First-principles data

Formula  System  Method  Remark  Result
InGaZnO<sub>4</sub> (amorphous, low density, 4.75 g/cm³)  Ga atom (bonded to 4 O; 2.44 Å from the defect) at an O vacancy holding two H (charge +2; as one H on metal and a hydroxyl; the missing O was bonded to 2 In and 1 Ga; nearest metals Ga at 1.7 Å, In at 2.0 Å, In at 2.4 Å, Ga at 3.3 Å and Zn at 3.8 Å)  HSE06 on r2SCAN geometries  such values missed their lab check; a learned potential made the glass  C_Q (e²qQ/h) of ⁷¹Ga 22.1 MHz
amorphous In-Ga-Zn oxide (In:Ga:Zn = 1:1:2)  Ga atom (bonded to 4 O at 1.85 to 1.92 Å), defect-free, quenched sample 3  r2SCAN with semicore states  such values missed their lab check; a learned potential made the glass  C_Q (e²qQ/h) of ⁷¹Ga 18.7 MHz
non-crystalline Ga<sub>2</sub>O<sub>3</sub>  Ga atom (with a share of the trapped electrons; neighbours O at 1.86, 1.92 and 1.96 Å; nearest metal Ga at 2.49 Å; 1.59 Å from the defect) at an O vacancy (charge 0; the missing O was bonded to 3 Ga; nearest metals Ga at 1.6 Å, Ga at 1.6 Å, Ga at 1.9 Å, Ga at 3.4 Å and Ga at 3.5 Å)  HSE06 on r2SCAN geometries  such values missed their lab check; a learned potential made the glass  C_Q (e²qQ/h) of ⁷¹Ga -20.8 MHz; quadrupole asymmetry parameter η 0.61
amorphous multicomponent oxide with In, Ga and Zn cations in a mole ratio of 1:3:2  Ga atom (bonded to 4 O at 1.80 to 1.88 Å), defect-free, quenched sample 1  r2SCAN with semicore states  such values missed their lab check; a learned potential made the glass  C_Q (e²qQ/h) of ⁷¹Ga 25.3 MHz
amorphous multicomponent oxide with In, Ga and Zn cations in a mole ratio of 1:2:1  Ga atom (bonded to 4 O; to 5 O without the defect; 3.85 Å from the defect) at an O vacancy (charge +2; the missing O was bonded to 1 In, 2 Ga and 1 Zn; nearest metals Ga at 2.4 Å, Zn at 2.5 Å, In at 2.5 Å, Ga at 2.8 Å and Ga at 3.6 Å)  r2SCAN  such values missed their lab check; a learned potential made the glass  C_Q (e²qQ/h) of ⁷¹Ga -15.4 MHz; quadrupole asymmetry parameter η 0.43
amorphous InGaO_x (In/Ga = 1/1)  Ga atom (bonded to 5 O at 1.85 to 2.11 Å), defect-free, quenched sample 2  r2SCAN  such values missed their lab check; a learned potential made the glass  C_Q (e²qQ/h) of ⁷¹Ga 15.2 MHz; quadrupole asymmetry parameter η 0.60
amorphous multicomponent oxide with In, Ga and Zn cations in a mole ratio of 5:1:3  Ga atom (bonded to 4 O at 1.80 to 1.92 Å), defect-free, quenched sample 1  HSE06 on r2SCAN geometries  such values missed their lab check; a learned potential made the glass  C_Q (e²qQ/h) of ⁷¹Ga -20.1 MHz
amorphous In-Ga-Zn oxide (In:Ga:Zn = 1:4:1)  Ga atom (bonded to 6 O; to 4 O without the defect; 3.95 Å from the defect) at interstitial H (charge -1; as H on metal; nearest metals In at 1.9 Å, In at 2.0 Å, Zn at 2.8 Å, In at 2.9 Å and Ga at 3.2 Å)  LAK on r2SCAN geometries  such values missed their lab check; a learned potential made the glass; usually not the lowest form at this charge  C_Q (e²qQ/h) of ⁷¹Ga 26.3 MHz
amorphous InGaO_x (In/Ga = 1/2)  Ga atom (bonded to 4 O; 3.15 Å from the defect) at interstitial H (charge -1; as a hydroxyl; nearest metals In at 2.4 Å, In at 2.7 Å, In at 2.7 Å, In at 2.8 Å and In at 3.0 Å)  LAK on r2SCAN geometries  such values missed their lab check; a learned potential made the glass; it may ionize in a larger cell; metals trap two of the electrons, and in HSE06 such forms are almost never as stable as charge +1; includes a lasting rearrangement of the glass  C_Q (e²qQ/h) of ⁷¹Ga -6.1 MHz
amorphous multicomponent oxide with In, Ga and Zn cations in a mole ratio of 2:1:1  Ga atom (bonded to 4 O; 2.72 Å from the defect) at an O vacancy holding one H (charge +1; as H on metal; the missing O was bonded to 2 Ga and 1 Zn; nearest metals Ga at 1.8 Å, Zn at 1.9 Å, Ga at 2.6 Å, Ga at 2.7 Å and Ga at 3.7 Å)  LAK on r2SCAN geometries  such values missed their lab check; a learned potential made the glass  C_Q (e²qQ/h) of ⁷¹Ga -16.5 MHz
amorphous GaZnO_x (Ga/Zn = 2/1)  Ga atom (neighbours O at 1.83, 1.84 and 1.88 Å; H at 1.56 Å; nearest metal Ga at 2.96 Å; 1.56 Å from the defect) at interstitial H (charge -1; as H on metal; nearest metals Ga at 1.6 Å, Ga at 2.1 Å, Ga at 2.9 Å, Zn at 3.1 Å and Zn at 3.2 Å)  LAK on r2SCAN geometries  such values missed their lab check; a learned potential made the glass; usually not the lowest form at this charge; includes a lasting rearrangement of the glass  C_Q (e²qQ/h) of ⁷¹Ga -13.8 MHz; quadrupole asymmetry parameter η 0.43
amorphous Ga-Zn oxide (Ga:Zn = 1:2)  Ga atom (bonded to 4 O; 3.69 Å from the defect) at an O vacancy holding one H (charge -1; as H on metal; the missing O was bonded to 2 Ga and 1 Zn; nearest metals Ga at 1.6 Å, Ga at 1.7 Å, Zn at 2.1 Å, Zn at 2.6 Å and Zn at 3.5 Å)  HSE06 on r2SCAN geometries  such values missed their lab check; a learned potential made the glass; metals trap two of the electrons, and in HSE06 such forms are almost never as stable as charge +1  C_Q (e²qQ/h) of ⁷¹Ga 20.7 MHz
amorphous InGaO_x (In/Ga = 1/5)  Ga atom (bonded to 4 O; to 5 O without the defect; 2.18 Å from the defect) at an O vacancy holding one H (charge +1; as H on metal; the missing O was bonded to 3 Ga; nearest metals Ga at 1.8 Å, Ga at 1.8 Å, Ga at 2.2 Å, Ga at 3.5 Å and Ga at 3.9 Å)  LAK on r2SCAN geometries  such values missed their lab check; a learned potential made the glass; the sign means little, as η is near 1  C_Q (e²qQ/h) of ⁷¹Ga 10.7 MHz
amorphous GaZnO_x (Ga/Zn = 1/5)  Ga atom (bonded to 4 O at 1.80 to 1.87 Å) (the higher in coupling of 2 such), defect-free, quenched sample 1  HSE06 on r2SCAN geometries  such values missed their lab check; a learned potential made the glass  C_Q (e²qQ/h) of ⁷¹Ga 16.3 MHz
amorphous multicomponent oxide with In, Ga and Zn cations in a mole ratio of 1:3:6  Ga atom (bonded to 4 O; 3.64 Å from the defect) at an O vacancy holding two H (charge 0; as two H on metals; the missing O was bonded to 1 Ga and 3 Zn; nearest metals Zn at 2.0 Å, Zn at 2.1 Å, Ga at 2.6 Å, Zn at 2.8 Å and Zn at 3.3 Å)  r2SCAN  such values missed their lab check; a learned potential made the glass  C_Q (e²qQ/h) of ⁷¹Ga -23.2 MHz; quadrupole asymmetry parameter η 0.66
amorphous multicomponent oxide with In, Ga and Zn cations in a mole ratio of 1:1:4  Ga atom (bonded to 4 O; 3.80 Å from the defect) at interstitial H (charge -1; as a hydroxyl; nearest metals Zn at 2.5 Å, Zn at 2.6 Å, In at 2.7 Å, In at 2.8 Å and Zn at 2.9 Å)  LAK on r2SCAN geometries  such values missed their lab check; a learned potential made the glass; it may ionize in a larger cell; metals trap two of the electrons, and in HSE06 such forms are almost never as stable as charge +1  C_Q (e²qQ/h) of ⁷¹Ga 14.7 MHz